| Compound | Symmetry | System | Method | Remark | Magnetic moment [μB/atom] | experiment |
|---|---|---|---|---|---|---|
| GdAgSi | P$\bar{6}$2m, No. 189 | - | HSE06 | - | 2.35 | - |
| VP$_2$S$_6$ | R3, No. 146 | 2D sheet, number of layers: 2 | r²SCAN+D3(BJ) | - | 0.11 | - |
| Fe$_5$NiAl$_6$ | Cmmm, No. 65 | (010) face, 6.0-Å-thick slab | HSE06 | - | 1.06 | - |
| CoCu | P4/nmm | (100) surface, 3.6 Å film | PBEsol | - | 0.87 | - |
| gupeiite (triiron silicide) | - | - | r2SCAN | - | 1.64 | saturation moment per atom 1.27 μB (D0_3, 6.5 K, bulk, prepared at 800 C) |
| CrSbSe | P2$_1$3, No. 198 | - | HSE06 | - | 1.00 | - |
| Li2NbVSe4 | P-6m2 | (11-20) surface, 3.4 Å film | PBEsol+SOC | doubtful | 0.23 | - |
| DyH2 | Fm-3m | - | r2SCAN | - | 1.62 | - |
| Fe$_2$Ga$_2$S$_5$ | P$\bar{3}$m1, No. 164 | 2D sheet, number of layers: 2 | r²SCAN+rVV10 | not the ground state | 0.89 | - |
| RuFeIr$_4$ | Pmmm, No. 47 | (110) face, 6.5-Å-thick slab | TASK | - | 0.53 | - |
| strontium nickelate | R$\bar{3}$m, No. 166 | - | HSE06 | - | 0.00 | - |
| Co$_3$Ag | P$\bar{6}$m2, No. 187 | - | PBEsol | - | 1.19 | - |